We ran r²SCAN + transition-state theory with r²SCAN vibrations on Zr_Si–V_Si defect complex in ZrSi in #63 (remark: this method missed its lab check on diffusion in compounds; a lower path may exist) and found that its log10 Dd ∥ b (defect diffusivity in cm²/s, T = 300 °C) is -39.3.

We ran r²SCAN + transition-state theory with r²SCAN vibrations on an adsorbed Si atom on the Si termination of C54 TiSi2(111) (top atoms shifted to the lowest form found in the cut's own cell, with a the shortest axis and c the longest) (remark: this method missed its lab check on pure metals' adatoms; a lower path may exist; the path runs obliquely to this direction) and found that its log10 D_defect (cm²/s) at 300 °C, ∥ [-110] is -7.6, its log10 of the mass-transfer surface diffusivity δs·Ds in cm^3/s along [-110] at 100 °C, stoichiometric composition is -28.2, its log10 of the mass-transfer surface diffusivity δs·Ds in cm^3/s along [-110] at 300 °C, stoichiometric composition is -21.7 and its log10 of the mass-transfer surface diffusivity δs·Ds in cm^3/s along [-110] at 400 °C, stoichiometric composition is -19.9.